Compound & Case & Theory & Remark & Result \\
\hline
wurtzite gallium(III) nitride & point defect $\mathrm{Na_{i}}$, q = +1 & DFT-r2SCAN & - & distance from Na to each of its 4th through 6th closest Ga neighbors 2.57 Å; Na–Ga stretching force constant for the 4th to 6th nearest Ga atoms 3.6 eV/Å² \\
cubic gallium antimonide & point defect $\mathrm{Na_{Ga}}$, charge state -2, Na relaxed off-center, resembling an interstitial–vacancy pair & DFT-PBEsol & from a small supercell, whose images affect the defect strongly & interatomic distance from Na to each of its 3 nearest Ga among the neighbours of Na and of its original site 2.89 Å; interatomic distance from Na to each of its 3 nearest Sb among the neighbours of Na and of its original site 2.90 Å; d(Na–Sb) for the 4th–6th nearest Sb atoms among those neighbouring Na or its original site 3.19 Å; Na–Sb distance (7th nearest Sb among the neighbors of Na and of its original site) 4.50 Å \\